Computed values

According to HSE06-D3(BJ)//r²SCAN+rVV10, the reaction Fe(hfac)2* + F* → Fe vacancy + FeF(hfac)2(g) at a top Fe atom (originally bonded to 5 F) on fivefold site of FeF₃(011̄2) (1.33 nm² cell) (remark: not checked against measurements; a state may be metastable; crowded by its periodic images) has an energy change on desorption of the etch product of 2.16 eV.
According to RPBE//r²SCAN+rVV10, the reaction Zr(py)* + 4 F* → Zr vacancy + ZrF4(py)(g) (py = pyridine) at a top Zr atom (originally bonded to 6 F; already out on the surface, 6.4 Å from its lattice site) on fluorinated monoclinic ZrO2(-111), with 18.0 F per nm² (in a rebuilt form of the surface, 1.33 nm² cell) (remark: not checked against measurements; includes a rearrangement of the surface; the surface has many rebuilt forms, and lower ones may exist; the surface is metastable, as it has a lower form) has an energy change on desorption of the etch product of 0.47 eV.